Simulation summary

With revPBE+D3(BJ), we obtain for SiO2 (C2/c) (+1.5% uniaxial strain along [001]) (remark: doubtful) a hole effective mass (harmonic mean over directions) of 2.027 m₀.

With LDA, we obtain for cesium platinum bromide (Cs2PtBr6) (Fm-3m) (remark: doubtful) a hole effective mass (harmonic mean over directions) of 1.555 m₀.

Calculations on hafnium tungsten oxide (HfWO5) (Amm2) with r2SCAN (remark: doubtful: the gap is so narrow that the bands may be inverted) yield a hole effective mass (harmonic mean over directions) of 2.844 m₀.

Calculations on GeMg2O6Ti (R3) with PBE (remark: doubtful) yield a hole effective mass (harmonic mean over directions) of 4.294 m₀.

Calculations on Sr2AlTaO6 (P4/mmm) (+1.5% biaxial strain in the (110) plane) with mBJ (remark: doubtful) yield a hole effective mass (harmonic mean over directions) of 1.496 m₀.

Calculations on 3C-CSi with SCAN yield a hole effective mass (harmonic mean over directions) of 0.473 m₀. When it is measured, the hole mass is 0.45 m_e (3C).

Calculations on n = 2 Ruddlesden–Popper O7Sr3Ti2 (ε_[110] = -2.4%, uniaxial) with LAK yield a hole effective mass (harmonic mean over directions) of 1.463 m₀.

Calculations on B2GaN3 (Fmm2) with rVV10 yield a hole effective mass (harmonic mean over directions) of 1.135 m₀.